First-principles data

r²SCAN run on BaSiO3 (space group No. 166) finished: bulk over shear modulus = 1.57, longitudinal sound speed = 6.80 km/s, transverse sound speed = 3.99 km/s, mean sound speed = 4.43 km/s, Debye temperature = 578 K, minimum lattice thermal conductivity = 1.6 W/(m K)